CH3CH2O adsorbed on Ru(0001)
functional: rev-vdW-DF2
remark: this method missed its lab check
formation energy w.r.t. CH4(g) + H2O(g) + H2(g): 0.70 eV

a-InGaZnO4 (cooled at 3 K/ps) with interstitial O, at a site where it rests at charge 0 as a peroxide ion, with O bonded to Zn at 2.08 Å, Ga at 2.20 Å, Zn at 2.21 Å, and O bonded to Ga at 1.93 Å, In at 2.20 Å, Fermi level at the conduction band minimum, against ½O2
functional: DD-PBE0
remark: a learned potential made the glass; not checked against measurements, and a related check on crystals missed; a single hole may be bound too weakly; one site in one model
E^f (q = -1): -0.40 eV

Mo(110) with adsorbed Mo(CO)4
functional: optB88-vdW//rev-vdW-DF2
remark: the same calculation in rev-vdW-DF2 missed its lab check
formation energy referenced to solid Mo and gas-phase CH4, H2O and H2: 3.33 eV